{"formula": "RbLiCdS2", "sg": "No. 156", "xc": "r2SCAN meta-GGA", "ρ [g/cc]": 3.621, "mean nearest-neighbour distance [Å]": 2.678, "a [Å]": 4.222, "length of lattice vector c [Å]": 7.989, "average of the 18 shortest interatomic distances from the Rb site [Å]": 3.818}
{"formula": "BaZnS2O8", "sg": "No. 148", "xc": "r2SCAN meta-GGA", "ρ [g/cc]": 4.310, "mean nearest-neighbour distance [Å]": 1.648, "a [Å]": 4.886, "length of lattice vector c [Å]": 22.07, "average of the 6 shortest interatomic distances from the Zn site [Å]": 2.096}
{"formula": "WTa3", "sg": "No. 65", "xc": "r2SCAN meta-GGA", "ρ [g/cc]": 17.33, "mean nearest-neighbour distance [Å]": 2.776, "a [Å]": 3.243, "unit-cell parameter b [Å]": 4.671, "length of lattice vector c [Å]": 9.197, "average of the 8 shortest interatomic distances from the Ta site [Å]": 2.838}
{"formula": "Ga4N2AsSb", "sg": "Pmm2", "xc": "r2SCAN meta-GGA", "ρ [g/cc]": 5.694, "mean nearest-neighbour distance [Å]": 2.157, "a [Å]": 3.197, "unit-cell parameter b [Å]": 8.281, "length of lattice vector c [Å]": 5.547, "average of the 2 shortest interatomic distances from the Ga site [Å]": 2.070}
{"formula": "PtAl", "sg": "No. 129", "xc": "r2SCAN meta-GGA", "ρ [g/cc]": 12.47, "mean nearest-neighbour distance [Å]": 2.529, "a [Å]": 4.023, "length of lattice vector c [Å]": 3.656, "minimum nearest-neighbour distance for Pt [Å]": 2.529, "lab value": "PtAl (P213): density 12.8 g/cm³ (X-ray)"}
{"formula": "AlSi5Mo2Ru4", "sg": "No. 139", "xc": "r2SCAN meta-GGA", "ρ [g/cc]": 8.167, "mean nearest-neighbour distance [Å]": 2.525, "a [Å]": 4.153, "length of lattice vector c [Å]": 18.01, "average of the 8 shortest interatomic distances from the Al site [Å]": 2.565}
{"formula": "beryllium telluride (BeTe)", "sg": "No. 216", "case": "+1% uniaxial strain along [001]", "xc": "r2SCAN meta-GGA", "ρ [g/cc]": 4.975, "mean nearest-neighbour distance [Å]": 2.456, "minimum distance from Te to its nearest neighbors [Å]": 2.456, "maximum distance from Te to its first-shell neighbors [Å]": 2.456, "average transverse strain [%]": -0.271, "lab value": "unstrained BeTe (zincblende, F-43m): density 5.09 g/cm³ (calculated density)"}
{"formula": "silver indium selenide (AgInSe2)", "sg": "No. 160", "xc": "DFT (PBEsol)", "ρ [g/cc]": 5.756, "mean nearest-neighbour distance [Å]": 2.574, "a [Å]": 4.301, "length of lattice vector c [Å]": 20.56, "minimum nearest-neighbour distance for Ag [Å]": 2.538, "lab value": "AgInSe2 (chalcopyrite, I-42d): density 5.81 g/cm³ (X-ray)"}